formula; symmetry; method; result
CaAlSnH; P3m1; DFT-r2SCAN; "density 3.755 g/cm³; mean distance to the nearest neighbour 2.157 Å; lattice constant a 4.408 Å; lattice constant c 4.909 Å; mean distance from the Ca site to its 3 nearest neighbours 2.569 Å"
PbCdS₂; C2/m; r²SCAN+rVV10; "density 6.940 g/cm³; mean distance to the nearest neighbour 2.794 Å; lattice constant a 6.953 Å; lattice constant b 4.016 Å; lattice constant c 6.972 Å; β of the conventional cell 109.4 °"
Au6LiAgZn4; I4/mmm; DFT-r2SCAN; "density 13.52 g/cm³; mean distance to the nearest neighbour 2.714 Å; mean distance from Ag to its 12 nearest neighbours 2.923 Å; mean distance from Li to its 12 nearest neighbours 2.923 Å"
Cu₂GeSiAs₄; I-42m; DFT-r2SCAN; "density 5.313 g/cm³; mean distance to the nearest neighbour 2.372 Å; lattice constant a 5.281 Å; lattice constant c 11.82 Å; mean distance from the Cu site to its 4 nearest neighbours 2.363 Å"
GeTe₂; P-3m1; r²SCAN+rVV10; "density 6.684 g/cm³; mean distance to the nearest neighbour 2.892 Å; lattice constant a 4.122 Å; lattice constant c 5.535 Å; mean distance from the Ge site to its 6 nearest neighbours 2.892 Å"
Ca₂TeCl₂; P-3m1; DFT-r2SCAN; "density 3.277 g/cm³; mean distance to the nearest neighbour 2.896 Å; lattice constant a 4.512 Å; lattice constant c 8.010 Å; mean distance from the Ca site to its 7 nearest neighbours 3.038 Å"
Fr2CsI3Cl6; C2/m; DFT-r2SCAN; "density 4.370 g/cm³; mean distance to the nearest neighbour 2.843 Å; lattice constant a 17.08 Å; lattice constant b 6.414 Å; lattice constant c 8.499 Å; β of the conventional cell 106.8 °"
Pd₅Ge; C2/m; DFT-r2SCAN; "density 11.21 g/cm³; mean distance to the nearest neighbour 2.531 Å; lattice constant a 9.034 Å; lattice constant b 4.260 Å; lattice constant c 5.403 Å; β of the conventional cell 120.5 °"